Computed values

pristine Ru(0001), (1,3-cyclohexadiene)(p-cymene)ruthenium adsorbed on a full inhibitor layer of butanethiol (bound by BuSH → C4H9S* + ½ H2; 5.7 per nm²), less one molecule per cell,, 1.57 nm² cell, gas at 10 Pa by transition-state theory on r²SCAN+rVV10 (remark: not checked against measurements; with estimated vibrations) → common logarithm of the fraction of sites occupied by the intact molecule at equilibrium at 250 °C, disregarding reactions -8.3
amorphous In-Ga-Zn oxide (In:Ga:Zn = 5:1:3), In atom (neighbours O at 2.04, 2.04, 2.08 and 2.08 Å; nearest metal Zn at 3.22 Å; 2.37 Å from the defect) at an O vacancy (charge +2; the missing O was bonded to 4 In; nearest metals In at 2.2 Å, In at 2.4 Å, In at 2.4 Å, In at 2.4 Å and Zn at 3.6 Å) by DFT-r2SCAN (remark: not checked against measurements; a learned potential made the glass; without the cell's charged background, about 0.2 eV higher per unit of positive charge; with the core hole its sign may differ) → In 1s binding energy shift without final-state effects, relative to the In average in the defect-free film 0.26 eV, initial-state In 1s core-level shift (CLS) from the same atom's binding energy in the pristine structure 0.50 eV
the gas-phase dissociative ionization e⁻ + AlH2(vinyl) → AlH2⁺ + C2H3 + 2 e⁻ by B2GP-PLYP-D3(BJ)//ωB97X-D3(BJ) (remark: not checked against measurements) → thermochemical threshold at 0 K 10.94 eV
PF₃ adsorbed on IrSi(011) with Si termination (axes b < a < c), 1.57 nm² cell by r²SCAN+rVV10//rev-vdW-DF2 (remark: not checked against measurements) → adsorption energy per adsorbate averaged over the adlayer, 4.4 per square nanometre, negative if bound -1.54 eV, adsorption energy per adsorbate averaged over the adlayer, 5.1 per square nanometre, negative if bound -1.52 eV
single gas-phase pair of neutral Ne and Cd atoms, lowest electronic state found, the interaction energy over the bare nuclei's repulsion by scalar-relativistic r²SCAN (remark: not checked against measurements) → screening function Φ(R = 0.2 Å) 0.256, screening function Φ(R = 0.25 Å) 0.197, screening function Φ(R = 0.3 Å) 0.155, screening function Φ(R = 0.35 Å) 0.126, screening function Φ(R = 0.4 Å) 0.103, screening function Φ(R = 0.45 Å) 0.0847
individual ruthenium adatom on a two-monolayer pseudomorphic niobium film on Mo(110) by r²SCAN+rVV10 (remark: this method missed its lab check on metal adatoms; the added element's arrangement is assumed) → atomic adsorption energy with respect to the isolated atom (negative means binding) -5.887 eV
rhombohedral GaInZnO₄ in R3m, substitutional Li on the Ga site, ordered model, charge -2, no free-carrier scattering, 1e20 defects/cm³ by PBEsol (partly with r²SCAN force constants) + T-matrix and Boltzmann transport (remark: the same calculation in r2SCAN missed its lab check on dopants that give free carriers; the defect's scattering is probably a little low; the real, disordered material conducts heat much less well) → mean defect scattering rate of 0.5 THz phonons 0.047 ns⁻¹, mean defect scattering rate of 1 THz phonons 0.73 ns⁻¹, mean defect scattering rate of 1.5 THz phonons 3.8 ns⁻¹, mean defect scattering rate of 2 THz phonons 37 ns⁻¹, mean defect scattering rate of 3 THz phonons 20 ns⁻¹, mean defect scattering rate of 4 THz phonons 46 ns⁻¹
reaction Zr(SH)₄(g) + e⁻ → Zr(SH)₃⁺(g) + SH(g) + 2e⁻ by CCSD(T)//ωB97X-D3(BJ) (remark: not checked against measurements) → thermochemical threshold at 0 K 10.84 eV
wurtzite AlN alloyed with Mg and Ti at 16.7% and 16.7% of the cation sites, respectively, (0001) film at +2% biaxial strain, one quasi-random Al32Mg8Ti8N48 cell by r²SCAN+rVV10 → average effective coordination number of Al 3.9, mean bond length at Al sites 1.908 angstrom, average effective coordination number of Mg 3.9, mean bond length at Mg sites 2.070 angstrom, average effective coordination number of Ti 3.9, mean bond length at Ti sites 1.933 angstrom
amorphous La2Si2O7, reaction La-O + H2O → La-OH + H-O of one molecule with one La-O bond, at one 2.16 Å bond picked for a low transition state, with the attacked La bonded to 6 O, and the leaving O to 3 La at angles of 127° and 138° to the bond by PBE0-D3(BJ) on r²SCAN+rVV10 geometries (remark: a learned potential made the glass; the attacked bond doesn't fully break) → calculated zone-center band gap of the reacted supercell 6.91 eV
gas-phase reaction Si(CH3)3(NHSi(CH3)3) + Si(OH)(OSiH3)3 → Si(OH)(CH3)3 + Si(CH3)3(NHSi(OSiH3)3), second reactant: a molecular model of a lone silanol; surface modeled: silica by ωB97M-V//ωB97X-D3(BJ) (remark: not checked against measurements) → ΔrH(298 K) -10.0 kJ mol⁻¹, ΔG_rxn (100 °C, 1 bar) -4.8 kJ mol⁻¹, ΔG_rxn (200 °C, 1 bar) -3.6 kJ mol⁻¹, ΔG_rxn (300 °C, 1 bar) -2.3 kJ mol⁻¹, ΔG_rxn (400 °C, 1 bar) -1.1 kJ mol⁻¹
amorphous indium gallium zinc oxide with an atomic ratio of In:Ga:Zn = 4:1:1, In atom (neighbours O at 2.07, 2.08, 2.12, 2.24 and 2.34 Å; nearest metal Zn at 3.00 Å; 2.47 Å from the defect) at an O vacancy holding one H (charge 0; as H on metal; the missing O was bonded to 2 In, 1 Ga and 1 Zn; nearest metals Zn at 1.9 Å, In at 1.9 Å, Zn at 2.7 Å, In at 2.7 Å and In at 3.5 Å) by HSE06 on r²SCAN geometries (remark: not checked against measurements; a learned potential made the glass; it may ionize in a larger cell; this method's Ga and In couplings were 30 to 70% too small in two measured radicals; the isotropic part lacks core polarization; this form is never the stable one in HSE06) → isotropic hyperfine constant A_iso of ¹¹⁵In 44.6 MHz, smallest-magnitude principal value of the ¹¹⁵In hyperfine tensor 40.7 MHz, ¹¹⁵In hyperfine coupling tensor principal component (intermediate in magnitude) 41.5 MHz, ¹¹⁵In hyperfine interaction along the principal axis of strongest coupling 51.5 MHz
interstitial O at the asymmetric 35.4° grain boundary (1 -4 1)/(-11 -4 5) (Σ27) in fcc Cu, site ranked 30 of 91 from the most stable by a learned potential, 1.23 solute atoms per nm² by RPBE (remark: not checked against measurements) → energy of segregation from the most favorable bulk Cu site (negative for exothermic segregation) -0.72 eV
regular Si-Si bond with added H near the interface of SiO2 on Si(001), 0.2 Å into the amorphous SiO2 from interface 2 by DFT-HSE06 (remark: one site in one model; a metastable level; the passivant doesn't stay bonded at the defect; the defect moves or rebonds away from this site; this method missed its lab check) → (+1/0) charge transition level above the Si VBM 0.82 eV, (0/-1) charge transition level above the Si VBM 0.80 eV
cubic Si in Fd3̄m, B interstitial at the perfect screw (0°) dislocation, Burgers vector 1/2⟨110⟩, line along ⟨110⟩, core structure: glide set, reconstructed with a double period, one defect per 15.4 Å of line by dielectric-dependent r²SCAN hybrid on r²SCAN geometries (remark: the same calculation in r2SCAN missed its lab check) → defect–dislocation interaction energy at EF = Eg/2 above the VBM, attraction counted as positive, charge -1 at the core and +1 in bulk 2.32 eV
cleavage of the Si–Si bond in the Si cluster model Si(SiH₃)₂(OH)-SiH₃ by H₃PO₄ in water, 3 further explicit waters, etchant at 1 mol/L, direct path with no adduct by r²SCAN-D4/SMD//B3LYP-D4 (remark: this method missed its lab check; the change with temperature is unreliable) → log10 of the Eyring rate constant per bond (s⁻¹) at 80 °C and 1 M etchant -6.4, log10 of the Eyring rate constant per bond (s⁻¹) at 160 °C and 1 M etchant -4.9
hexagonal La₂O₃ in P3̄m1, substitutional Se on the O site, on the 1a site with 6 La + 6 O neighbours at a mean 2.94 Å by DD-RSH-CAM (remark: this charge state isn't settled) → nearest-neighbor Se-La distance (charge state -1) 2.90 angstrom, Se off-site displacement, q = -1 0.00 angstrom, nearest-neighbor Se-La distance (charge state -2) 2.89 angstrom, Se off-site displacement, q = -2 0.00 angstrom
single gas-phase pair of neutral Co and Se atoms, lowest electronic state found, relative to the separate atoms by scalar-relativistic MP2 (remark: not checked against measurements; less sure, as one determinant describes the pair poorly) → interaction potential at an internuclear distance of 0.9 Å 166.0 eV, interaction potential at an internuclear distance of 1.8 Å -0.858 eV, interaction potential at an internuclear distance of 2 Å -2.290 eV
anatase TiO₂, substitutional Mg on the Ti site, in its lowest form at each charge by DFT-HSE06 (remark: not checked against measurements) → ΔV_rel (q = -2, EF = EV) 3.6 Å³, relaxation volume in charge state -2 with the Fermi level at the conduction band minimum 4.1 Å³, slope of defect formation energy vs. (001) biaxial tensile strain, charge state -2, Fermi level at VBM -159 meV/%, dE^f/dε under [100] uniaxial tension, charge state -2, EF = EV -63 meV/%
CHCCC + H⁻ channel of DEA to gaseous C₄H₂, parent molecule: butadiyne by ωB97M-V//ωB97X-D3(BJ) (remark: not checked against measurements) → thermochemical threshold at 0 K 4.76 eV
single gas-phase pair of neutral Y and Hf atoms, lowest electronic state found, relative to the separate atoms by scalar-relativistic CCSD(T) (remark: not checked against measurements) → interaction potential at an internuclear distance of 0.4 Å 6507.3 eV, interaction potential at an internuclear distance of 0.45 Å 4587.5 eV, interaction potential at an internuclear distance of 0.5 Å 3265.3 eV, interaction potential at an internuclear distance of 0.6 Å 1700.5 eV, interaction potential at an internuclear distance of 0.7 Å 960.5 eV, interaction potential at an internuclear distance of 0.8 Å 575.4 eV
clean (101̄0)-oriented AlN surface, surface Al atom (bonded to 3 N; 0.9 Å below the adsorbate-free surface's top heavy atom) beside reacted NF3 (split into N (on N) and 3 × F (on Al)), coverage 1.08 per nm² by r²SCAN on r²SCAN+rVV10 geometries (remark: other products may be lower) → atoms-in-molecules (AIM) charge on Al in the ground state 2.35 e, Bader charge of Al with the core hole (hole charge included) 2.53 e
polar o-Hf₀.₅Zr₀.₅O₂ with 3.12% of the cations replaced by Ti, stress-free, one quasi-random Zr16Hf15TiO64 cell, lowest unconstrained path found for polarization reversal in 32 formula units by HSE06 on r²SCAN+rVV10 geometries → calculated Eg (at the transition state) 5.04 eV
monoclinic HfO2 in P21/c, interstitial Ta, net spin 1 μB at charge -2 and 0 μB at charge -3 by DD-r²SCAN (remark: one charge is never the lowest (negative U)) → (-2/-3) triple acceptor level above the valence band 6.08 eV, (-2/-3) triple acceptor level below the conduction band 0.50 eV
low-cristobalite SiO₂ (101) facet terminated by single silanols at 4.9/nm², C atom (in C7H11NZr; bonded to H, 2 C and Zr; one of 5 alike) of the adsorbed product of the step O-Zr(C5H5)(NMe2)2* + H → O-Zr(C5H5)(NMe2)* + HNMe2 (earlier: ZrCp(NMe2)3 binds at O-H and loses NMe2 as HNMe2), coverage 0.61 per nm² by HSE06 ΔSCF on r²SCAN+rVV10 geometries (remark: its lab check passed, but had no case like this; the product may have lower forms) → EB(C 1s) (adsorbate-free surface E_vac = 0, calibrated to one experimental line) 289.80 eV
gaseous Rh(PF3)⁺, triplet, cation of: (trifluorophosphine)rhodium by ωB97X-D3(BJ) → ZPE 0.294 eV, smallest harmonic wavenumber 156 1/cm, highest harmonic vibrational frequency 1003 1/cm
amorphous In-Zn mixed oxide with a molar In-to-Zn ratio of 1:3, O atom (bonded to 1 In and 4 Zn at 2.00 to 2.47 Å), defect-free, quenched sample 3 by HSE06 on r²SCAN geometries (remark: such values missed their lab check; a learned potential made the glass) → ¹⁷O quadrupolar coupling constant C_Q 1.88 MHz
clean (010)-oriented NiSi surface (Pnma convention, b shorter than a and c), Cl atom (in CH3AlCl; bonded to Al, and to Ni of the surface) of reacted AlMe2Cl (split into CH3AlCl (on Ni and Si) and CH3 (on Si)), coverage 0.89 per nm² by RPBE ΔSCF on r²SCAN+rVV10 geometries (remark: not checked against measurements; the thin slab distorts; the surface is metastable, as it has a lower form; other products may be lower) → core-level Cl 2p3/2 binding-energy shift (relative to Cl bonded to Al in gaseous AlMe2Cl, after adding the adsorbate-free surface's work function) -1.89 eV
amorphous indium gallium zinc oxide with an atomic ratio of In:Ga:Zn = 4:2:3, O atom (bonded to 1 In and 2 Zn; 3.04 Å from the defect) at an O vacancy holding two H (charge 0; as two H on metals; the missing O was bonded to 3 In and 1 Zn; nearest metals Zn at 2.1 Å, In at 2.2 Å, In at 2.3 Å, In at 2.5 Å and Zn at 3.1 Å) by DFT-r2SCAN (remark: not checked against measurements; a learned potential made the glass; with the core hole its sign may differ) → O 1s binding energy shift without final-state effects, relative to the O average in the defect-free film -0.58 eV, initial-state O 1s core-level shift (CLS) from the same atom's binding energy in the pristine structure 0.01 eV
thermal ALD of Ir on Ir(111) from Ir(acac)3, then O2, doses: 10 Pa for 2 s then 100 Pa for 10 s, with 5 s purges, acac: acetylacetonate by a mean-field microkinetic model on rev-vdW-DF2 (worse than guessing on published processes) (remark: this model missed its lab check; the model has no sink for the precursor's carbon, so any that stays limits growth; rests on which adsorbates are assumed to crowd each other; the precursor may go on decomposing, so the real window may end far lower; the film may be impure) → ALD window lower temperature limit, 50–400 °C scan 200 °C
zinc-blende GeSi, substitutional Pd on the Ge site by DD-RSH-CAM → nearest-neighbor Pd-Si distance (charge state 0) 2.30 angstrom, Pd off-site displacement, q = 0 0.25 angstrom, nearest-neighbor Pd-Si distance (charge state -1) 2.30 angstrom, Pd off-site displacement, q = -1 0.18 angstrom, nearest-neighbor Pd-Si distance (charge state -2) 2.27 angstrom, Pd off-site displacement, q = -2 0.08 angstrom
4H-SiC, As-O pair (As(Si)–Oᵢ), 4H polytype, charge -1, Cs symmetry, local vibrational mode: the only one, mostly of atoms other than the defect's O, in a phonon gap by HSE06 at r²SCAN's lattice (remark: its lab check passed, but had no case like this) → ω_harm 647 1/cm